DFT results

The reaction HCl(g) → HCl(surface, split or whole) on HCl-treated amorphous Al2O3 (bare before treatment, 7.2 HCl/nm² adsorbed) (1.11 nm² cell) was studied in rev-vdW-DF2//r2SCAN+rVV10 (remark: not checked against measurements; a rebuilt layer, which a real surface needn't reach; one patch of a glass that a learned potential made), where its mean reaction energy (from zero up to this coverage) equals -1.20 eV and its mean reaction energy (from 5.4 per nm² up to this coverage) equals -0.71 eV.